According to DFT-LDA, zinc titanium oxide (ZnTiO3) (space group Imma) (remark: doubtful) has an electron effective mass of 0.77 m_e.
Measurements on unstrained CSi (phase not stated) find an electron mass of 0.6 m_e. According to GFN1-xTB (tight binding), 21R-CSi (ε_biax = +0.8% in the (0001) plane) has an electron effective mass of 0.58 m_e.
At the AM05 level, magnesium lanthanum niobium oxide (Mg2LaNbO6) (space group C2/m) shows an electron effective mass of 0.68 m_e.
According to DFT (PBEsol), CdHg2Zn2Te5 (space group Imm2) (remark: doubtful: the gap is so narrow that the bands may be inverted) has an electron effective mass of 0.03 m_e.
According to DFT (PBEsol), ordered GaP0.4As0.6 (space group R3m) (under uniaxial strain of +2.25% in the [11-20] direction, other dimensions fixed) has an electron effective mass of 0.05 m_e.
According to DFT (PBEsol), LuO7ScSi2 (space group C2) (ε_biax = +1.5% in the (001) plane) (remark: doubtful) has an electron effective mass of 0.99 m_e.
At the DFT (PBE) level, Sc2TaNbO8 (space group P2) shows an electron effective mass of 2.00 m_e.
According to DFT (PBEsol), C5PbSi4 (space group I-4m2) has an electron effective mass of 0.32 m_e.
At the DFT (PBE) level, potassium tin chloride (K2SnCl6) (space group Fm-3m) (+2.4% [110] uniaxial strain) shows an electron effective mass of 0.40 m_e.
At the optB88-vdW level, ordered HfSe1.75Te0.25 (space group Cm) (remark: doubtful) shows an electron effective mass of 0.43 m_e.
At the WC level, Li2LuCl5 (space group I4/m) (remark: doubtful) shows an electron effective mass of 1.15 m_e.
According to GLLB-SC, ordered Cd0.5Zn0.5Se (space group P3m1) has an electron effective mass of 0.10 m_e.